DFT results

Calculations on Ta4Nb2Zn3C3 in C2/c with DFT-r2SCAN yield a DOS at the Fermi level (SOC included) of 0.23 per eV per atom and a cohesion energy calculated with SO coupling of 6.29 eV per atom.
Calculations on MgAu2Sb in P4/mmm with DFT-r2SCAN yield a DOS at the Fermi level (SOC included) of 0.26 per eV per atom.
Calculations on ScIr$_{2}$PdB in P4/mmm with DFT-r2SCAN yield a DOS at the Fermi level (SOC included) of 0.13 per eV per atom.
Calculations on Y2Rh4PtB4 in Fmmm with DFT-r2SCAN yield a DOS at the Fermi level (SOC included) of 0.35 per eV per atom and a cohesion energy calculated with SO coupling of 6.14 eV per atom.
Calculations on BiPa3S8 in R-3m with r²SCAN+rVV10 yield a DOS at the Fermi level (SOC included) of 0.54 per eV per atom.
With DFT-r2SCAN, we obtain for TaMn2Pd8 in C2/m a DOS at the Fermi level (SOC included) of 0.49 per eV per atom.
Calculations on K$_{6}$SbF$_{12}$ in R$\bar{3}$ with DFT-r2SCAN yield a DOS at the Fermi level (SOC included) of 0.64 per eV per atom.
With DFT-r2SCAN, we obtain for La$_{4}$IrZn in F$\bar{4}$3m a DOS at the Fermi level (SOC included) of 0.69 per eV per atom and a cohesion energy calculated with SO coupling of 4.33 eV per atom.
With DFT-r2SCAN, we obtain for Ba$_{6}$PdPt$_{2}$Ag in R3 a DOS at the Fermi level (SOC included) of 0.63 per eV per atom.
Calculations on ScAu$_{6}$In in C2/m with DFT-r2SCAN yield a DOS at the Fermi level (SOC included) of 0.33 per eV per atom.
With DFT-r2SCAN, we obtain for Co$_{2}$Ni$_{2}$Ir$_{5}$ in C2/m a DOS at the Fermi level (SOC included) of 1.03 per eV per atom and a cohesion energy calculated with SO coupling of 5.55 eV per atom.
Calculations on EuNpO$_{4}$ in R$\bar{3}$m with DFT-r2SCAN yield a DOS at the Fermi level (SOC included) of 0.55 per eV per atom.
With DFT-r2SCAN, we obtain for Sr3Pd2Sn3 in Cmcm a DOS at the Fermi level (SOC included) of 0.75 per eV per atom.
With DFT-r2SCAN, we obtain for HfZr$_{6}$Zn in Pm$\bar{3}$ a DOS at the Fermi level (SOC included) of 1.36 per eV per atom and a cohesion energy calculated with SO coupling of 5.11 eV per atom.
With DFT-r2SCAN, we obtain for Nb$_{5}$Mo$_{4}$Au in P4/mmm a DOS at the Fermi level (SOC included) of 0.88 per eV per atom.
With DFT-r2SCAN, we obtain for La$_{2}$RuIrP$_{2}$O$_{2}$ in P$\bar{4}$m2 a DOS at the Fermi level (SOC included) of 0.15 per eV per atom and a cohesion energy calculated with SO coupling of 6.33 eV per atom.
Calculations on La$_{2}$Pd$_{3}$AuAl$_{4}$ in P$\bar{4}$m2 with DFT-r2SCAN yield a DOS at the Fermi level (SOC included) of 0.70 per eV per atom.
With DFT-r2SCAN, we obtain for Zr4AgAu in P4/mmm a DOS at the Fermi level (SOC included) of 0.47 per eV per atom.
Calculations on PdAuGa$_{4}$ in I4$_{1}$/amd with DFT-r2SCAN yield a DOS at the Fermi level (SOC included) of 0.35 per eV per atom.
Calculations on HfTiCo2Ir2Al2 in P-4m2 with DFT-r2SCAN yield a DOS at the Fermi level (SOC included) of 0.28 per eV per atom and a cohesion energy calculated with SO coupling of 5.86 eV per atom.
Calculations on CrAu$_{4}$Zn$_{3}$ in R$\bar{3}$m with DFT-r2SCAN yield a DOS at the Fermi level (SOC included) of 0.28 per eV per atom.
With DFT-r2SCAN, we obtain for HfPd$_{4}$Au$_{3}$ in I4/mmm a DOS at the Fermi level (SOC included) of 0.47 per eV per atom.
Calculations on Mg3TaPt12 in P4/mmm with DFT-r2SCAN yield a DOS at the Fermi level (SOC included) of 0.72 per eV per atom and a cohesion energy calculated with SO coupling of 5.31 eV per atom.
With DFT-r2SCAN, we obtain for Ca$_{3}$Ir$_{2}$Ga$_{2}$ in Pbcm a DOS at the Fermi level (SOC included) of 0.43 per eV per atom.